Relaxed structures from a DFT study of the etch step *PH + HF(g) → F (on 1 Ga) + *PH-H (HF splitting its H-F bond; once the site has reacted with 1 HF) on bare GaP(110)

They can include metastable forms and reference structures, such as a clean host or a free molecule. Learned potentials proposed many of the starting structures, and made any amorphous part.

A slab (FGa30HP30), relaxed in r2SCAN+rVV10 with the first 24 atoms held:
62
Lattice="11.5331 0 0 0 10.8735 0 0 0 22.5" pbc="T T F"
P 1.923 1.507 6
P 5.767 1.509 6
P 9.61 1.507 6
P 1.922 6.945 6.001
P 5.767 6.945 6
P 9.611 6.945 6.001
Ga 0 0.376 6.609
Ga 3.845 0.375 6.609
Ga 7.688 0.375 6.609
Ga 0 5.812 6.609
Ga 3.845 5.813 6.609
Ga 7.689 5.813 6.609
Ga 1.923 2.694 8.055
Ga 5.767 2.695 8.055
Ga 9.611 2.694 8.055
P 0 4.058 8.123
P 3.844 4.06 8.124
P 7.689 4.06 8.124
Ga 1.922 8.131 8.055
Ga 5.767 8.131 8.055
Ga 9.611 8.131 8.055
P 0 9.496 8.125
P 3.844 9.496 8.125
P 7.689 9.496 8.125
Ga 3.828 0 10.042
Ga 7.706 0.006 10.037
P 5.769 1.36 10.025
P 1.915 6.816 10.042
P 5.762 6.824 10.048
P 9.616 6.812 10.044
P 1.918 1.384 10.053
P 9.62 1.385 10.053
Ga 0.003 5.426 10.057
Ga 3.836 5.443 10.052
Ga 7.686 5.445 10.054
Ga 0.006 10.867 10.053
Ga 5.732 2.79 11.897
P 3.831 9.462 11.946
P 7.688 9.472 11.937
Ga 1.949 2.721 12.03
Ga 9.611 2.713 12.032
P 0.006 4.067 12.002
P 3.831 4.12 11.971
P 7.691 4.082 12.001
Ga 9.627 8.116 12.036
P 0.017 9.481 11.969
Ga 1.924 8.06 12.076
Ga 5.757 8.085 12.077
Ga 3.641 0.276 13.484
Ga 7.855 0.283 13.478
Ga 0.005 0.351 13.487
Ga 0.037 5.833 13.537
Ga 7.673 5.859 13.529
P 5.746 1.291 13.792
Ga 3.882 5.56 13.87
P 1.878 1.546 14.134
P 9.64 1.528 14.125
P 1.959 6.927 14.122
P 5.765 6.972 14.117
P 9.625 6.957 14.095
H 5.713 2.185 14.887
F 4.024 4.287 15.132

A slab (FGa30HP30), relaxed in r2SCAN+rVV10 with the first 24 atoms held:
62
Lattice="11.5331 0 0 0 10.8735 0 0 0 25" pbc="T T F"
P 1.923 1.507 6
P 5.767 1.509 6
P 9.61 1.507 6
P 1.922 6.945 6.001
P 5.767 6.945 6
P 9.611 6.945 6.001
Ga 0 0.376 6.609
Ga 3.845 0.375 6.609
Ga 7.688 0.375 6.609
Ga 0 5.812 6.609
Ga 3.845 5.813 6.609
Ga 7.689 5.813 6.609
Ga 1.923 2.694 8.055
Ga 5.767 2.695 8.055
Ga 9.611 2.694 8.055
P 0 4.058 8.123
P 3.844 4.06 8.124
P 7.689 4.06 8.124
Ga 1.922 8.131 8.055
Ga 5.767 8.131 8.055
Ga 9.611 8.131 8.055
P 0 9.496 8.125
P 3.844 9.496 8.125
P 7.689 9.496 8.125
Ga 7.696 0.002 10.04
P 1.923 1.381 10.044
P 5.761 1.362 10.024
P 9.616 1.377 10.047
Ga 0.001 5.428 10.048
Ga 3.84 5.444 10.049
Ga 7.691 5.448 10.044
P 1.915 6.818 10.047
P 9.619 6.816 10.041
P 5.765 6.825 10.056
Ga 0.008 10.87 10.055
Ga 3.828 10.863 10.062
Ga 5.754 2.744 11.93
P 7.694 9.471 11.947
Ga 9.617 2.694 12.029
P 0.01 4.044 11.967
P 3.825 4.067 11.981
P 7.695 4.059 11.967
Ga 1.937 8.134 12.038
Ga 9.632 8.124 12.029
P 0.009 9.509 11.99
P 3.833 9.523 11.977
Ga 1.927 2.655 12.055
Ga 5.729 8.138 12.056
Ga 7.845 0.299 13.482
Ga 0.03 0.384 13.53
Ga 0.008 5.803 13.477
Ga 3.839 5.834 13.499
Ga 7.681 5.827 13.473
P 5.749 1.272 13.797
Ga 3.66 0.03 13.879
P 1.911 1.545 14.126
P 9.638 1.534 14.124
P 9.615 6.938 14.08
P 1.911 6.951 14.098
P 5.771 6.953 14.109
H 5.896 2.15 14.896
F 3.833 9.845 15.291

A slab (F2Ga30H2P30), relaxed in r2SCAN+rVV10 with the first 24 atoms held:
64
Lattice="11.5331 0 0 0 10.8735 0 0 0 25" pbc="T T F"
P 1.923 1.507 6
P 5.767 1.509 6
P 9.61 1.507 6
P 1.922 6.945 6.001
P 5.767 6.945 6
P 9.611 6.945 6.001
Ga 0 0.376 6.609
Ga 3.845 0.375 6.609
Ga 7.688 0.375 6.609
Ga 0 5.812 6.609
Ga 3.845 5.813 6.609
Ga 7.689 5.813 6.609
Ga 1.923 2.694 8.055
Ga 5.767 2.695 8.055
Ga 9.611 2.694 8.055
P 0 4.058 8.123
P 3.844 4.06 8.124
P 7.689 4.06 8.124
Ga 1.922 8.131 8.055
Ga 5.767 8.131 8.055
Ga 9.611 8.131 8.055
P 0 9.496 8.125
P 3.844 9.496 8.125
P 7.689 9.496 8.125
P 1.92 1.358 10.024
P 5.761 1.354 10.022
P 9.608 1.371 10.05
Ga 0.003 5.437 10.047
Ga 3.843 5.463 10.034
Ga 7.694 5.454 10.046
P 1.914 6.829 10.05
P 9.623 6.827 10.049
P 5.771 6.831 10.059
Ga 3.835 10.848 10.068
Ga 7.691 10.863 10.05
Ga 11.531 10.863 10.059
Ga 5.751 2.752 11.914
P 3.827 4.076 11.927
Ga 1.941 2.675 11.978
Ga 9.615 2.703 12.019
P 0.01 4.048 11.964
P 7.693 4.064 11.966
Ga 9.634 8.136 12.046
P 0.02 9.529 12.014
P 3.837 9.506 11.988
P 7.68 9.459 11.966
Ga 1.935 8.119 12.063
Ga 5.718 8.093 12.099
Ga 7.854 0.297 13.484
Ga 0.014 0.416 13.549
Ga 7.657 5.817 13.496
Ga 11.527 5.809 13.484
Ga 3.787 5.675 13.63
P 5.769 1.294 13.793
Ga 3.715 0.028 13.872
P 1.959 1.555 14.053
P 9.631 1.562 14.134
P 1.896 6.939 14.104
P 5.726 6.887 14.14
P 9.596 6.932 14.084
H 5.897 2.167 14.899
H 2.855 3.292 14.916
F 3.442 4.038 15.157
F 3.832 9.896 15.325

A slab (F2Ga30H2P30), relaxed in r2SCAN+rVV10 with the first 24 atoms held:
64
Lattice="11.5331 0 0 0 10.8735 0 0 0 25" pbc="T T F"
P 1.923 1.507 6
P 5.767 1.509 6
P 9.61 1.507 6
P 1.922 6.945 6.001
P 5.767 6.945 6
P 9.611 6.945 6.001
Ga 0 0.376 6.609
Ga 3.845 0.375 6.609
Ga 7.688 0.375 6.609
Ga 0 5.812 6.609
Ga 3.845 5.813 6.609
Ga 7.689 5.813 6.609
Ga 1.923 2.694 8.055
Ga 5.767 2.695 8.055
Ga 9.611 2.694 8.055
P 0 4.058 8.123
P 3.844 4.06 8.124
P 7.689 4.06 8.124
Ga 1.922 8.131 8.055
Ga 5.767 8.131 8.055
Ga 9.611 8.131 8.055
P 0 9.496 8.125
P 3.844 9.496 8.125
P 7.689 9.496 8.125
P 5.766 1.362 10.006
Ga 3.819 5.462 10.029
Ga 7.714 5.463 10.029
P 1.9 6.825 10.046
P 5.767 6.811 10.044
P 9.633 6.825 10.046
P 1.919 1.375 10.055
P 9.614 1.375 10.055
Ga 0 5.407 10.068
Ga 0 10.866 10.059
Ga 3.83 10.866 10.06
Ga 7.703 10.867 10.059
Ga 5.767 2.85 11.821
P 3.798 4.082 11.943
P 7.734 4.083 11.942
P 0.001 4.009 12
Ga 1.924 8.134 12.04
Ga 5.764 8.116 12.037
Ga 9.61 8.134 12.04
P 0 9.504 11.996
P 3.85 9.494 11.969
P 7.681 9.491 11.968
Ga 1.931 2.63 12.083
Ga 9.603 2.632 12.082
Ga 0 5.794 13.483
Ga 3.838 5.82 13.475
Ga 7.694 5.821 13.475
Ga 0.001 0.347 13.572
Ga 3.804 0.135 13.745
Ga 7.73 0.146 13.728
P 5.766 1.45 13.659
P 1.916 6.94 14.093
P 5.766 6.922 14.094
P 9.617 6.939 14.093
P 1.94 1.465 14.165
P 9.595 1.466 14.163
H 5.773 2.259 14.82
F 4.606 9.986 15.212
H 5.787 9.953 15.23
F 6.918 9.982 15.219

A slab (F2Ga30H2P30), relaxed in r2SCAN+rVV10 with the first 24 atoms held:
64
Lattice="11.5331 0 0 0 10.8735 0 0 0 25" pbc="T T F"
P 1.923 1.507 6
P 5.767 1.509 6
P 9.61 1.507 6
P 1.922 6.945 6.001
P 5.767 6.945 6
P 9.611 6.945 6.001
Ga 0 0.376 6.609
Ga 3.845 0.375 6.609
Ga 7.688 0.375 6.609
Ga 0 5.812 6.609
Ga 3.845 5.813 6.609
Ga 7.689 5.813 6.609
Ga 1.923 2.694 8.055
Ga 5.767 2.695 8.055
Ga 9.611 2.694 8.055
P 0 4.058 8.123
P 3.844 4.06 8.124
P 7.689 4.06 8.124
Ga 1.922 8.131 8.055
Ga 5.767 8.131 8.055
Ga 9.611 8.131 8.055
P 0 9.496 8.125
P 3.844 9.496 8.125
P 7.689 9.496 8.125
P 5.758 1.328 9.979
P 1.915 1.372 10.043
P 9.611 1.369 10.044
Ga 7.722 5.495 10.012
P 5.761 6.819 10.047
Ga 7.705 10.862 10.049
Ga 0.001 5.421 10.06
Ga 3.837 5.434 10.059
P 1.915 6.816 10.059
P 9.638 6.852 10.053
Ga 3.806 10.85 10.086
Ga -0.001 10.858 10.07
Ga 5.847 2.857 11.717
P 7.765 4.123 11.925
Ga 9.614 2.648 12.046
P 0.012 3.998 11.959
P 3.854 4.024 11.996
Ga 5.731 8.138 12.031
P 0 9.524 12.028
P 3.824 9.517 12.017
P 7.652 9.517 11.974
Ga 1.944 2.619 12.062
Ga 1.921 8.121 12.065
Ga 9.603 8.166 12.057
F 6.291 1.655 13.132
Ga 3.828 5.81 13.492
Ga 7.683 5.849 13.473
Ga 11.523 5.758 13.455
Ga 11.512 0.403 13.59
Ga 7.647 0.233 13.693
P 1.924 1.541 14.145
P 9.538 1.524 14.137
P 1.887 6.888 14.098
P 5.754 6.948 14.09
P 9.621 6.934 14.085
Ga 3.503 10.677 14.064
P 5.741 10.812 15.111
F 2.914 9.493 15.265
H 5.798 1.058 15.971
H 5.816 9.772 16.059
